Q: What does PBEsol+D3(BJ) give for neutral antisite Ca on the Ba sublattice (Ca_Ba) in ordered Ba₀.₇₅Ca₀.₂₅H₂ (space group Pm-3m) (48-atom cell, from the pure elements) (remark: doubtful: it includes the strain energy of another functional's geometry)?
A: The ΔEf is 0.35 eV.

Q: What does B3LYP give for O-site N (N_O) (site 2 of 2) in orthorhombic LaCrO₃ (8.33% N) (remark: not the ground state)?
A: The cell spin magnetic moment is 11 μ_B and the max. atomic spin moment ms is 2.742 μ_B.

Q: What does SevenNet-l3i5 (machine-learned potential) give for the (11-20) surface of NbSiC2 (space group R3m) (6.4 Å film)?
A: The surface energy per unit area is 1.72 J/m^2.

Task: estimate the RPBE result for HfZrTi2Ge4Si4 (space group C2) (remark: doubtful: it includes the strain energy of another functional's geometry).
Answer: E_mix (ref. HfTiGe₂Si₂ and ZrTiGe₂Si₂, both C2) -0.103 meV atom⁻¹

Q: What does DFT-LDA give for AgCuAl2 (space group Pmmm) (remark: doubtful: it includes the strain energy of another functional's geometry)?
A: The E_f is -0.09 eV per atom.

Task: estimate the GGA-PBE result for a nanosheet of Hf₂ZrS₆.
Answer: unit cell dimension a 6.333 Å, mean distance to the closest neighbouring atom 2.554 Å, vertical distance between the top and bottom atoms 2.893 Å and mean interatomic distance between hafnium and its 6 nearest neighbouring atoms 2.552 Å

Q: What does SCAN give for S-site Br (Br_S) (next to 3 Mg and 1 Zn) in ordered Mg₀.₅Cd₀.₂₅Zn₀.₂₅S (space group R3m) (1 in 16) (remark: doubtful: it includes the strain energy of another functional's geometry)?
A: The energy of substitution is 1.98 eV.

Q: What does GLLB-SC give for ordered Sn₀.₅Si₀.₅O₂ (space group P2₁/c)?
A: The computed band-gap energy is 4.42 eV.

In experiments on CoFe (Pm-3m), the saturation moment per atom is 2.35 μB (CsCl type (B2), atomically ordered).
Q: What does DFT-LDA give for α′-CoFe?
A: The net spin moment is 2.20 μB/atom.

Q: What does PBE+D3(BJ) give for a neutral Ga-on-S antisite in In3GaSe3S (space group P3m1) (32-atom cell) (remark: doubtful: the moment doesn't fit the electron count, so bands are partly filled on this k-mesh)?
A: The cell spin magnetic moment is 0.556 μ_B and the max. atomic spin moment ms is 0.069 μ_B.

Q: What does PET-OMat-S (machine-learned potential) give for the (100) surface of MnZnF2Cl2 (space group Cmmm) (6.8 Å film)?
A: The surface energy per unit area is 0.19 J/m^2.

Task: estimate the GGA-PBEsol result for Cd₂HgS₃ (space group Cmc2₁).
Answer: E_f -0.48 eV per atom